First-principles data

Formula	Symmetry	Case	Method	Remark	Result
bare Ir(111)	-	surface Ir atom (bonded to 9 Ir, and to S of the adsorbate; 0.1 Å above the adsorbate-free surface's top heavy atom; one of 3 alike) beside reacted COS (split into CO (on Ir) and S (on Ir)), coverage 0.98 per nm²	PBEsol ΔSCF on r²SCAN+rVV10 geometries	its lab check passed, but had no case like this; other products may be lower	Ir 4f7/2 BE (vs. E_F, one-point calibration to experiment) 60.53 eV; Ir 4f7/2 binding energy shift relative to the substrate peak -0.27 eV
amorphous multicomponent oxide with In, Ga and Zn cations in a mole ratio of 2:2:1	-	In atom (bonded to 5 O; 3.47 Å from the defect) at interstitial H (charge -1; as a hydroxyl; nearest metals Ga at 2.4 Å, In at 2.4 Å, Zn at 2.5 Å, Zn at 2.7 Å and In at 3.1 Å)	LAK on r²SCAN geometries	such values missed their lab check, which had only other elements; a learned potential made the glass; metals trap two of the electrons, and in HSE06 such forms are almost never as stable as charge +1; includes a lasting rearrangement of the glass	quadrupole coupling constant C_Q of ¹¹⁵In -249 MHz
CaNiIn2	Cmcm	r²SCAN geometry, a < c < b setting	HSE06 + Boltzmann transport with a constant mean free path	the same calculation in r2SCAN missed its lab check	single-band carrier concentration at 295 K from the absolute value of the mean R_H 10.7 ×10²² cm⁻³; Hall mobility per nm of mean free path at 295 K 0.393 cm²/Vs
amorphous InGaZnO4 of low density (5.53 g/cm³)	-	In atom (neighbours O at 2.05, 2.15, 2.17 and 2.21 Å; H at 1.81 Å; nearest metal Zn at 3.20 Å; 1.81 Å from the defect) at an O vacancy holding one H (charge +1; as H on metal; the missing O was bonded to 2 In and 1 Zn; nearest metals In at 1.9 Å, In at 2.0 Å, In at 3.2 Å, Zn at 3.4 Å and In at 3.4 Å)	LAK on r²SCAN geometries	such values missed their lab check, which had only other elements; a learned potential made the glass; includes a lasting rearrangement of the glass	quadrupole coupling constant C_Q of ¹¹⁵In -178 MHz; asymmetry parameter of the nuclear quadrupole interaction 0.34
gaseous WCl4Br	-	name: bromotetrachlorotungsten	ωB97M-V without VV10//ωB97X-D3(BJ)	not checked against measurements	orientationally averaged static electronic polarizability 19.6 Å3
InAs (space group F-43m) doped with C to 1.1×10²¹ cm⁻³ (6.25% substitution of As)	-	neutral dopants in a periodic supercell, undoped r2SCAN+rVV10 lattice parameters	DFT-r2SCAN	the same calculation in HSE06 missed its lab check	relative SOC shift of the hole optical mass in the pristine crystal under equivalent rigid-band hole doping 20 %
Si(111) with each topmost Si atom capped by a single H	-	band of the torsion of CH3 bonded to C (mixed with the Hf-N stretch of N bonded to two C and Hf; torsion of CH3 bonded to N; one mode per cell) at the reacting site after the step Si-H* + Hf(NEtMe)4 → Si-Hf(NEtMe)3* + HNEtMe, supercell cross-section 1.2 nm²	r²SCAN+rVV10	the product may have lower forms	weight of the assigned motion in the band 27 %
amorphous multicomponent oxide with In, Ga and Zn cations in a mole ratio of 1:1:2	-	O atom (bonded to 1 Ga and 2 Zn; 2.48 Å from the defect) at interstitial H (charge -1; as H on metal; nearest metals Ga at 1.7 Å, In at 1.9 Å, Zn at 2.7 Å, In at 3.1 Å and Zn at 3.2 Å)	HSE06 on r²SCAN geometries	such values missed their lab check; a learned potential made the glass; usually not the lowest form at this charge	¹⁷O NMR quadrupolar coupling parameter C_Q 5.27 MHz
oxygen vacancy (V_O) close to the interface between amorphous HfO2 and amorphous InGaZnO4	-	layer: amorphous InGaZnO4, distance from interface 2: 0.9 Å, bonded atoms: 2 Ga + 1 Hf	DFT-HSE06	one site in one model; one charge is only metastable; the glass itself may hold the carrier; a nearby site is lower; a lower state of another sort isn't counted; a lower structure may be missing; this method missed its lab check; includes rebonding	mass-weighted atomic displacement on charge capture or emission, ΔQ (+2/0) 15.9 amu^½ Å
pristine molybdenum (110) substrate	-	surface Mo atom (bonded to 10 Mo, and to N of the adsorbate; 0.1 Å above the adsorbate-free surface's top heavy atom) beside intact adsorbed NEt3, adsorbate coverage of 0.89 per nm²	r²SCAN+rVV10	-	min. Mo-Mo bond distance 2.72 Å; d_max(Mo–Mo) 3.19 Å; Mo–N bond length to the adsorbate 2.50 Å
a-Al2O3 with an OH site density of 7.2 sites/nm²	-	reaction Mo(MeCp)(CO)2(NO) → Mo(MeCp)(CO)(NO)* + CO (Mo(MeCp)(CO)2(NO) = dicarbonyl(methylcyclopentadienyl)(nitrosyl)molybdenum) at a full inhibitor layer of acetylacetone (enol) (bound by Hacac + OH* → C5H7O2* + H2O; 3.6 per nm²), less one molecule per cell,, 1.11 nm² supercell, gas pressure 10 Pa	transition-state theory on optB88-vdW//r²SCAN+rVV10	not checked against measurements; one patch of a glass that a learned potential made; the slab has a lower form; with estimated vibrations	common logarithm of the net per-site reaction rate in s⁻¹ at 150 °C, competition from other reactions ignored -17.7; common logarithm of the net per-site reaction rate in s⁻¹ at 250 °C, competition from other reactions ignored -14.8; common logarithm of the net per-site reaction rate in s⁻¹ at 350 °C, competition from other reactions ignored -12.9
β-Si3N4(0001) surface terminated with 6.0 OH nm⁻² and 6.0 NH nm⁻²	-	tricarbonyl(cycloheptatriene)molybdenum adsorbed, 1.50 nm² supercell, gas pressure 10 Pa	transition-state theory on ωB97M-V//r²SCAN+rVV10	not checked against measurements; the slab has a lower form	log10(θ) at adsorption-desorption equilibrium for the intact molecule, 250 °C, reactions ignored -6.7